Simulation summary

DFT-HSE06 predicts that SrO2 [Pna21] has a computed band gap of 5.43 eV.
DFT-r2SCAN predicts that La2B5 [P21/c] has a computed band gap of 0.00 eV.
r²SCAN+rVV10 predicts that PbAs2Te4 [C2/m] has a computed band gap of 0.79 eV.
DFT-HSE06 predicts that Ba6Cu3Sn3SbTe16 [R3c] has a computed band gap of 0.86 eV.
DFT-r2SCAN gives Ti2N2F [I4/mmm] a computed band gap of 0.00 eV.
evGW0 predicts that NiAs-type magnesium sulfide [P63/mmc] has a computed band gap of 5.58 eV.
HSE06 with spin-orbit coupling predicts that beta-AgI [P63mc] has a computed band gap of 2.25 eV. In the lab, it shows a band gap of 2.8 eV (wurtzite, 300 K).
r²SCANh gives CrKr2F10 [R-3m] a computed band gap of 1.95 eV.
r²SCANh gives ZnAsP [Pna21] a computed band gap of 2.06 eV.
r²SCAN+rVV10 gives Ga3Mo4Se10S [P321] a computed band gap of 1.24 eV.
DFT-r2SCAN gives HfCu3 [Pmmn] a computed band gap of 0.00 eV.
DFT-HSE06 predicts that C2H4B7N7 [Pm] has a computed band gap of 5.67 eV.